Computed values

[PBEsol ΔSCF on r²SCAN+rVV10 geometries] Pt(111)-(2×2) with 0.25 ML of O in fcc sites, N atom (in C5H4N; bonded to 2 C, and to Pt of the surface) of reacted pyridine (split into C5H4N (on O and Pt) and H (on Pt)), 0.94 nm⁻² coverage (remark: its lab check passed, but had no case like this; other products may be lower): N 1s core-level binding energy relative to EF (calibrated against one experimental peak) = 398.83 eV
[r²SCAN with half a core hole] amorphous Ga-Zn-O with Ga:Zn = 1:1, O atom (neighbours Ga at 1.84 Å (which has 4 O), Zn at 1.90 Å (4 O), Zn at 1.96 Å (4 O)), quenched sample no. 5, free of defects, convolved with a 1 eV broadening function, energies calibrated on the observed peak of ZnO (remark: such values missed their lab check; a learned potential made the glass): E_onset (O K-edge, σ = 0.25 Mb) = 532.01 eV, centre of gravity of the oxygen K-edge X-ray absorption spectrum over 528–548 eV = 538.88 eV, energy position of peak 1 of 3 in the O K-edge X-ray absorption near-edge structure = 535.8 eV, O K-edge absorption peak energy (2nd of 3 peaks) = 537.5 eV, hν at O K-edge XAS peak 3 of 3 = 546.5 eV
[rev-vdW-DF2] Al2O3(0001) (α phase, bare surface), band of the Al-O stretch of O bonded to two Al and Hf (mixed with the Al-O stretch of O bonded to three Al and Hf; one mode per cell) at the reacting site before the step HfCl3* → HfCl2* + Cl* (earlier: HfCl4 dissociates at its bond to Cl), in-plane cell area of 1.4 nm² (remark: not checked against measurements; other bonds also changed, which the equation doesn't show; less sure, as it couples to atoms that were held): IR intensity per cell from the dynamic dipole normal to the surface = 58 km/mol
[RPBE//rev-vdW-DF2] splitting of adsorbed CHCHCCHCH into adsorbed CHCHCCHC and one hydrogen adatom on the silicon-terminated (210) face of HfSi (axis lengths b < c < a) (remark: not checked against measurements): reaction energy for separately adsorbed reactants and products = 0.18 eV
[harmonic transition-state theory on rev-vdW-DF2] RuO4* → RuO3* + O* on a RuSi(110) slab (CsCl type, Ru/Si-terminated) with a preadsorbed O coverage of 12.3 nm⁻², in-plane cell area 0.97 nm² (remark: this method missed its lab check on clean surfaces' barriers; the surface itself rearranges; the layer rearranges into a higher form than its reference, and a lower one may exist; an adsorbed state may be short-lived; the layer has a lower arrangement that the search missed; the barrier may be too high, as the path starts above the reactants' lowest state; the search may have missed a lower arrangement of the layer; may include a further rebuilding of the surface; an earlier saddle may be higher; may be too fast, as any rise to the separated fragments isn't counted): log10 of the rate constant of the forward reaction in s⁻¹ at 200 °C = 4.8, log10 of the rate constant of the forward reaction in s⁻¹ at 300 °C = 6.2, log10 of the rate constant of the forward reaction in s⁻¹ at 400 °C = 7.2
[r2SCAN meta-GGA] Cl on O's site in amorphous InGaZnO4 of low density (5.24 g/cm³), at an O site originally bonded to Ga at 1.86 Å, Ga at 1.90 Å, Zn at 2.03 Å, Zn at 2.27 Å, Fermi level at the conduction band minimum, against ½Cl2 and ½O2 (remark: a learned potential made the glass; not checked against measurements; one site in one model; it settled at another place or with other bonds; includes a lasting rearrangement of the glass): E^f (q = +1) = 1.35 eV
[LAK on r²SCAN geometries] amorphous Ga2O3, Ga atom (bonded to 5 O; 3.23 Å from the defect) at interstitial H (charge +1; as a hydroxyl; nearest metals Ga at 2.4 Å, Ga at 2.5 Å, Ga at 3.0 Å, Ga at 3.1 Å and Ga at 3.2 Å) (remark: such values missed their lab check; a learned potential made the glass): quadrupole interaction constant C_Q of the ⁷¹Ga nucleus = -8.0 MHz
[PBE0-D3(BJ)//ωB97X-D3(BJ)] the reactant complex of the gas-phase ligand exchange HfH3I + AlH3 → HfH4 + AlH2I, singlet (remark: not checked against measurements): H_rel (298 K, separated reactants as zero) = -189.5 kJ mol⁻¹
[r²SCAN-D4//ωB97X-D3(BJ)] SiBr(CH3)3 + Al(CH3)3 → Si(CH3)4 + Al(CH3)2Br (gas-phase ligand exchange) (remark: not checked against measurements): enthalpy barrier at 298 K with respect to the free reactants on the singlet potential energy surface = 85.2 kJ mol⁻¹
[r2SCAN meta-GGA] fcc Rh Σ9 (114)[1-10] symmetrical tilt grain boundary with Zn impurity, solute coverage of one atom per 1.23 nm² (remark: this method missed its lab check): minimum segregation energy over all sites, relative to a substitutional site in bulk Rh (negative if bound) = -0.28 eV
[rev-vdW-DF2] In in place of one N atom in the top plane of the TiN(100) surface, In relaxes off the site (remark: this method missed its lab check on pure metals; run without spin, though it may be magnetic; reference state: run without spin, though it may be magnetic): energy of the impurity at this site relative to the same kind of site 4.3 Å deep (negative means more stable here) = -8.19 eV
[optB88-vdW//rev-vdW-DF2] reaction 2 Ni(acac)2(g) + 7/2 [AlCl3]2(g) + 13/2 H2(g) → Ni2Al3(s) + 4 Al(acac)Cl2(g) + 13 HCl(g), acac: acetylacetonate (remark: this method missed its lab check, putting depositions too far uphill): reaction energy (electronic) = 5.41 eV, thermodynamic driving force as ΔG of reaction at 200 °C, each gas at 1 bar = 1.74 eV, thermodynamic driving force as ΔG of reaction at 300 °C, each gas at 1 bar = 0.99 eV, thermodynamic driving force as ΔG of reaction at 400 °C, each gas at 1 bar = 0.25 eV